First-principles data

In2AlAs2Sb (P3m1), at 2 GPa / DFT (PBEsol) / volume per atom 28 Å³/atom